Calculated properties

Calculations on In-site Fe in the core of the 30° In-core Shockley partial in indium(III) phosphide (F-43m) (Burgers vector 1/6⟨112⟩, line along ⟨110⟩, glide plane (111), core structure: glide set, with its core atoms paired along the line, one defect per 16.7 Å of line) with r2SCAN yield a distance from Fe to its nearest atom (in the bulk, charge -1) of 2.38 Å, a Löwdin charge of Fe (in the bulk, charge -1) of 0.98 e and a Hirshfeld moment of Fe (in the bulk, charge -1) of 3.34 μB.